r2SCAN shifted to the HSE06 gap run on Sr3Li4As2P2 in Immm finished: static refractive index n(0) = 2.75, electronic dielectric constant = 7.59, n at 589 nm = 3.09, Δn (long-wavelength limit) = 0.163, birefringence value (Δn) at λ = 589 nm = 0.024, photon energy at which the direct absorption coefficient reaches 1 μm⁻¹ = 1.78 eV
r2SCAN shifted to the HSE06 gap with spin–orbit coupling run on thallium uranium oxide Tl2UO4 in I4/mmm finished: static refractive index n(0) = 2.21, electronic dielectric constant = 4.87, n at 589 nm = 2.29, Δn (long-wavelength limit) = 0.084, birefringence value (Δn) at λ = 589 nm = 0.080, reciprocal dispersive power = 20
r2SCAN shifted to the HSE06 gap run on strontium zirconium fluoride SrZr2F10 in C2/c finished: static refractive index n(0) = 1.50, electronic dielectric constant = 2.26, n at 589 nm = 1.51, Δn (long-wavelength limit) = 0.018, birefringence value (Δn) at λ = 589 nm = 0.019, reciprocal dispersive power = 81
r2SCAN+U shifted to the HSE06 gap run on VP2O7 in P21/c finished: static refractive index n(0) = 1.83, electronic dielectric constant = 3.34, n at 589 nm = 1.90, Δn (long-wavelength limit) = 0.105, birefringence value (Δn) at λ = 589 nm = 0.129, photon energy at which the direct absorption coefficient reaches 1 μm⁻¹ = 2.84 eV
r2SCAN shifted to the HSE06 gap run on lead vanadium oxide PbV2O6 in Pnma finished: static refractive index n(0) = 2.38, electronic dielectric constant = 5.68, n at 589 nm = 2.51, Δn (long-wavelength limit) = 0.180, birefringence value (Δn) at λ = 589 nm = 0.198, reciprocal dispersive power = 14
r2SCAN shifted to the HSE06 gap run on Zn3B7O13Cl boracite finished: static refractive index n(0) = 1.72, electronic dielectric constant = 2.95, n at 589 nm = 1.73, Δn (long-wavelength limit) = 0.027, birefringence value (Δn) at λ = 589 nm = 0.028, reciprocal dispersive power = 76
r2SCAN+rVV10 shifted to the HSE06 gap run on ordered RbLiSe0.5S0.5 in P4mm finished: static refractive index n(0) = 1.95, electronic dielectric constant = 3.81, n at 589 nm = 2.02, Δn (long-wavelength limit) = 0.008, birefringence value (Δn) at λ = 589 nm = 0.010, reciprocal dispersive power = 18
r2SCAN+U shifted to the HSE06 gap run on SrCoO3 in Pna21 finished: static refractive index n(0) = 2.33, electronic dielectric constant = 5.42, n at 589 nm = 2.50, Δn (long-wavelength limit) = 0.315, birefringence value (Δn) at λ = 589 nm = 0.394, reciprocal dispersive power = 9.0